Computed values

1. La3Cu2 (space group I4/mmm, #139), (110) slab: r2SCAN meta-GGA E_surf 0.86 J/m2
2. VW (space group Cmmm, #65), (001) slab, sites: 2: RPA, on RPBE's structures E_ads^RPA(CO) -2.81 eV